First-principles data

CaLa2Ir9 intermetallic (R-3m, no. 166) by r2SCAN → states at Fermi level with spin-orbit coupling 0.81 per eV per atom, cohesive energy with spin-orbit coupling 6.10 eV/atom
Sr2MgSn6 intermetallic (P-3m1, no. 164) by r2SCAN → states at Fermi level with spin-orbit coupling 0.41 per eV per atom